Zr₄Hf₈Lu₃Y in P6̄m2 | MACE-MPA-0 (machine-learned potential) | Θ_D (elastic): 225.3 K
ZrGeSi₄N₈ in Pm | GFN1-xTB (tight binding) | Θ_D (elastic): 519.3 K
Al₄As₃PO₁₆ in I4̄ | MACE-MPA-0 (machine-learned potential) | Θ_D (elastic): 353.2 K
CdInAlO4 in R3m | DFT (PBE) | Θ_D (elastic): 369.4 K
Ga₂Al₂P₃As in Amm2 | PET-OMat-S (machine-learned potential) | Θ_D (elastic): 429.0 K